Simulation summary

Formula & Space group & Functional & Result \\
\hline
Co$_{2}$In$_{2}$Si$_{3}$ & P$\bar{3}$m1 & r2SCAN & ρ 6.32 g cm⁻³; cohesive energy 4.29 eV/atom; DOS at E$_{F}$ 0.32 per eV per atom \\
ZrFe$_{2}$Cu & Cmcm & r2SCAN & ρ 7.59 g cm⁻³; energy relative to the most stable decomposition products 210 meV atom⁻¹; cohesive energy 4.69 eV/atom; DOS at E$_{F}$ 0.81 per eV per atom \\
Sc$_{2}$TiMnRh$_{2}$ & P$\bar{3}$m1 & r2SCAN & ρ 6.71 g cm⁻³; energy relative to the most stable decomposition products 134 meV atom⁻¹; cohesive energy 5.10 eV/atom; DOS at E$_{F}$ 0.80 per eV per atom \\
Ni$_{4}$Pd$_{4}$Cu & I4mm & r2SCAN & ρ 10.51 g cm⁻³; energy relative to the most stable decomposition products 40 meV atom⁻¹; cohesive energy 4.32 eV/atom; DOS at E$_{F}$ 0.92 per eV per atom \\
MnCrF$_{7}$ & P2$_{1}$/c & r2SCAN+U+rVV10 & ρ 3.91 g cm⁻³; energy relative to the most stable decomposition products 7 meV atom⁻¹ \\
SrTh$_{2}$H$_{6}$ & P$\bar{3}$m1 & r2SCAN & ρ 7.17 g cm⁻³; energy relative to the most stable decomposition products -5 meV atom⁻¹; cohesive energy 3.68 eV/atom; DOS at E$_{F}$ 0.22 per eV per atom \\
InGa$_{3}$Sb$_{4}$ & P$\bar{4}$3m & r2SCAN+rVV10 & ρ 6.08 g cm⁻³; energy relative to the most stable decomposition products 198 meV atom⁻¹; cohesive energy 2.87 eV/atom; DOS at E$_{F}$ 0.23 per eV per atom \\
Ga$_{3}$CrTe$_{6}$ & P$\bar{1}$ & r2SCAN+rVV10 & ρ 5.58 g cm⁻³; energy relative to the most stable decomposition products 62 meV atom⁻¹; cohesive energy 3.13 eV/atom \\